The etch step (*NH)(*O)2SiF + H2O(g) → (*O)2SiF(OH)···*NH2 (H2O adding across the Si-N back bond; NH in place of one of the site's O neighbours) on OH-terminated α-cristobalite SiO2(101) (4.9 single silanols/nm²) (1.63 nm² cell) was studied in r²SCAN+rVV10 (remark: this method missed its lab check on barriers), where its E(TS) − E(adsorbed state) equals 1.52 eV, its ETS − E_separated reactants equals 0.83 eV and its backward reaction barrier equals 1.08 eV.